- vanadium nitride in Fm-3m, cubic, pure shear stress on the (001) plane in the [110] direction: r2SCAN (remark: in r2SCAN the structure is unstable, or nearly so, even before it's strained; run without spin, though a magnetic state lies lower at the highest stress) strain energy (at 1.4% shear strain) 0.8 meV/atom, strain energy (at 3.5% shear strain) 4.8 meV/atom, strain energy (at 7% shear strain) 18.7 meV/atom, strain energy (at 10.5% shear strain) 40.4 meV/atom, strain energy (at 14% shear strain) 68.3 meV/atom, strain energy (at 17.5% shear strain) 100.9 meV/atom
- titanium dioxide in I41/amd, tetragonal, anatase-type lattice, resolved shear along [100] on the (011) plane, with the other five stress components relaxed: r2SCAN strain energy (at 14.9% shear strain) 49.5 meV/atom, strain energy (at 15.3% shear strain) 52.3 meV/atom, strain energy (at 15.8% shear strain) 53.6 meV/atom, strain energy (at 17.5% shear strain) 60.3 meV/atom